Calculated properties

Q: What does DFT-HSE06 give for Ca1 O6 W2 (space group Pnma) (remark: the magnetic order is undecided)?
A: The magnetization M is 0.1 μB per atom.

Q: What does r²SCAN, without spin-orbit coupling, over all directions give for Al1 Cu1 Hg2 S4 (space group I$\bar{4}$2m)?
A: The m$_{e}$* is 0.13 m_0.

Task: estimate the r²SCAN+rVV10 result for a (0001)-oriented surface of Bi2 In1 Se4 (space group R$\bar{3}$m).
Answer: E$_{vac}$ − E$_{F}$ 4.9 eV

Task: estimate the DFT-r2SCAN result for a (1 3 1)-oriented surface of TiSi2-type TiGe$_{2}$.
Answer: E$_{vac}$ − E$_{F}$ 4.3 eV

Task: estimate the r²SCAN+U result for F4 Mo1 Tl1 (space group C2/c).
Answer: formation energy per atom -2.5 eV per atom

Q: What does DFT-HSE06 give for B4 Fe3 La1 O12 (space group R32)?
A: The maximum atomic magnetic moment μ$_{max}$ is 4.06 Bohr magnetons, the μ_0M_s is 0.00 T and the min(E$_{non}$-FM) − E$_{FM}$ is -13 meV per magnetic atom.

Q: What does an optimally tuned hybrid (PBE-based) give for Cu2 In2 S3 Se1 (space group C2)?
A: The tuned percentage of short-range HF exchange is 26.1 % and the spread of the Wannier function used for tuning is 3.81 Å².

Task: estimate the DFT-HSE06 result for Ca1 Dy2 Te4 (space group P2/m) (remark: 4f levels left out).
Answer: calculated minimum direct band gap 1.15 eV and calculated band gap with SOC 0.85 eV

Q: What does DFT-r2SCAN give for Bi1 Pd6 Sb1 (space group Pmma)?
A: The magnetization M is 0.0 μB per atom.

Task: estimate the DFT-r2SCAN result for O8 Sn1 Ti3 (space group P2).
Answer: ε$_{STH}$ − ε$_{VBM}$ 1.72 eV and self-trapping energy E$_{ST}$ of a hole 0.57 eV

Task: estimate the GW (G0W0 from r²SCAN) result for Nd1 Te2 Tl1 (space group R$\bar{3}$m) (start: r²SCAN) (remark: 4f levels left out).
Answer: calculated VBM–CBM gap 1.5 eV

Task: estimate the r²SCAN+U result for schafarzikite-type CoSb$_{2}$O$_{4}$.
Answer: bulk modulus 58 GPa

Task: estimate the DFT-r2SCAN result for ruthenium dissolved at low concentration in Al24 Ru1 Ti7 (space group P4/mmm).
Answer: dissolution energy of the dopant -1.71 eV, dopant solution energy at the solubility limit 0.69 eV and impurity relaxation volume Ω$_{rel}$ -7.1 Å³

Q: What does DFT-r2SCAN give for a (21$\bar{3}$1)-oriented surface of Co3 Fe1 Ni3 (space group P6$_{3}$/m)?
A: The specific surface energy is 2.5 J m-2.

Task: estimate the DFT-r2SCAN result for N5 Sc4 Ti1 (space group C2/m) (rich: N).
Answer: γ (most stable face and termination, N-rich limit) 1.37 J m-2 and electron work function for the energetically most favorable surface orientation and termination in the nitrogen-rich limit 2.55 eV

Q: What does DFT-r2SCAN give for Ag7 F48 Ga1 K24 (space group P$\bar{1}$)?
A: The calculated VBM–CBM gap is 1.2 eV.